Computed values

DFT (r2SCAN) predicts that the (010) surface of BaRhIn3 (space group Cmmm) (ending in Ba over 2 In) has an azimuthally averaged tensile surface stress of 0.6 N/m.
DFT (r2SCAN) gives the (111) surface of Au2ZrAl (space group Fm-3m) (ending in Al over Au) a WF of 4.74 eV.